Calculated properties

Sb2SeS3 (Cm)
functional: MS1
remark: doubtful: it includes the strain energy of another functional's geometry
energy relative to the composition-weighted average of SbSe2 and SbS2 in their C2/m forms: -1.249 meV/atom

SbSeS (Cm)
functional: B3LYP+SOC
remark: doubtful: it includes the strain energy of another functional's geometry
energy relative to the composition-weighted average of SbSe2 and SbS2 in their C2/m forms: 6.830 meV/atom

Sb2Se3S (Cm)
functional: MS1
remark: doubtful: it includes the strain energy of another functional's geometry
energy relative to the composition-weighted average of SbSe2 and SbS2 in their C2/m forms: -4.181 meV/atom